DFT results

Crystal	Space group	Theory	Remark	Result
Ni3Rh2Ir2	C2/m, #12	r²SCAN	metallic, and in good metals electrons carry most of the heat	bulk over shear modulus 2.04; longitudinal sound speed 5.52 km/s; transverse sound speed 3.00 km/s; mean sound speed 3.35 km/s; Debye temperature 429 K; minimum lattice thermal conductivity 1.2 W/(m K)
Sc2RuGaC	P4/mmm, #123	r²SCAN	-	field gradient Vzz (Sc) -7.88 ×10²¹ V/m²; field gradient's asymmetry (Sc) 0.55; quadrupole coupling size (Sc) 41.9 MHz; highest NQR line (Sc) 8.70 MHz; field gradient Vzz (Ru) -21.3 ×10²¹ V/m²; field gradient's asymmetry (Ru) 0.00
AcCoNbO6	C2, #5	r²SCAN+U	-	electron effective mass 24.00 m_e
SrLaCuTe3	Pnma, #62	r²SCAN+rVV10	-	hole mass (along c) 0.80 m_e; hole mass (along b) 0.88 m_e; hole mass (along a) 1.3 m_e
In2GeSe	I-42d	r²SCAN+rVV10	-	calculated band gap 0.22 eV
Mn3O2F4	P42/mnm, #136	r²SCAN+U	-	elastic constant (C11) 110 GPa; elastic constant (C12) 89.1 GPa; elastic constant (C13) 79.6 GPa; elastic constant (C33) 286 GPa; elastic constant (C44) 41.3 GPa; elastic constant (C66) 87.3 GPa
Ba3Bi6GeSe13	P21/m, #11	r²SCAN+rVV10	-	volume 29.4 Å³/atom
CsHg5Cl11	C2/m, #12	r²SCAN+rVV10	-	elastic constant (C46) 0.1 GPa